{"formula": "orthorhombic CaMg2Rh", "sg": "Pnma, orthorhombic", "xc": "r²SCAN, from the optical spectrum", "plasma energy of the free electrons [eV]": 3.80}
{"formula": "orthorhombic CuC5O2N2H3Br", "sg": "Pmc21, orthorhombic", "xc": "r²SCAN, from the optical spectrum", "plasma energy of the free electrons [eV]": 1.45}
{"formula": "Sr7LaSi16", "sg": "P6/mmm", "xc": "r²SCAN+rVV10, from the optical spectrum", "plasma energy of the free electrons [eV]": 4.69}
{"formula": "trigonal Tb8P2S7", "sg": "P-31m, trigonal", "xc": "r²SCAN, from the optical spectrum", "plasma energy of the free electrons [eV]": 3.79}
{"formula": "monoclinic Sr2LaO3", "sg": "C2/m, monoclinic", "xc": "r²SCAN+rVV10, from the optical spectrum", "plasma energy of the free electrons [eV]": 1.92}
{"formula": "orthorhombic CaTa3O6", "sg": "Immm, orthorhombic", "xc": "r²SCAN, from the optical spectrum", "plasma energy of the free electrons [eV]": 1.92}
{"formula": "orthorhombic ZnAl2", "sg": "Cmcm, orthorhombic", "xc": "r²SCAN, from the optical spectrum", "plasma energy of the free electrons [eV]": 9.01}
{"formula": "cubic Hg2Tl3", "sg": "I-43d, cubic", "xc": "r²SCAN, from the optical spectrum", "plasma energy of the free electrons [eV]": 2.98}
{"formula": "cubic Sm4MgRh", "sg": "F-43m, cubic", "xc": "r²SCAN, from the optical spectrum", "plasma energy of the free electrons [eV]": 1.59}
{"formula": "rhombohedral La3Mg2N4", "sg": "R-3m, rhombohedral", "xc": "r²SCAN+rVV10, from the optical spectrum", "plasma energy of the free electrons [eV]": 3.09}
{"formula": "trigonal Ca2LuS3", "sg": "P-3m1, trigonal", "xc": "r²SCAN, from the optical spectrum", "plasma energy of the free electrons [eV]": 3.59}
{"formula": "Cu21OTe16", "sg": "Pm", "case": "wavelength: 633, thickness: 10", "xc": "r²SCAN, from the optical spectrum", "plasma energy of the free electrons [eV]": 2.21}
{"formula": "tetragonal Pd4ZnAl3", "sg": "I4/mmm, tetragonal", "xc": "r²SCAN, from the optical spectrum", "plasma energy of the free electrons [eV]": 8.09}
{"formula": "LiHfS2", "sg": "P63/mmc", "case": "wavelength: 633, thickness: 10", "xc": "r²SCAN, from the optical spectrum", "plasma energy of the free electrons [eV]": 2.93}
{"formula": "monoclinic Ta2Zn3Al14Ge", "sg": "P21/m, monoclinic", "xc": "r²SCAN, from the optical spectrum", "plasma energy of the free electrons [eV]": 3.70}
{"formula": "rhombohedral Na3Sc4NbO6N2", "sg": "R-3m, rhombohedral", "xc": "r²SCAN+rVV10, from the optical spectrum", "plasma energy of the free electrons [eV]": 2.49}